Computed values

We ran r²SCAN on Ni solute at the Σ13 (320)/[001] symmetrical tilt grain boundary of fcc Cu (solute on the most highly compressed Cu site, 0.69 nm² of boundary per solute atom) (remark: this method missed its lab check) and found that its segregation energy from a substitutional site in bulk Cu (negative if bound) is 0.08 eV.

When Ge segregant at the N-terminated Cu(111)/WC-type TaN(0001) coincidence interface (one impurity atom per 0.66 nm², near-coincidence match of 4:3 surface cells, in-plane rotation 30°, misfit accommodated by straining TaN -0.6% and -0.6%) is calculated with PBEsol (remark: not checked against measurements; an idealized interface, with no sites tried inside the TaN), the segregation energy from a substitutional site in bulk Cu (negative if bound) (most stable site) is -0.05 eV.